Randomly placed Si vacancies in ZrSi2 [Cmcm] (5.9 per 100 lattice sites, or 9% of the Si sites) was studied in GGA-PBEsol, where its typical Zr–Zr NN distance equals 3.50 Å, its typical nearest-neighbor distance from Zr to Si equals 2.67 Å and its typical Si–Si NN distance equals 2.46 Å.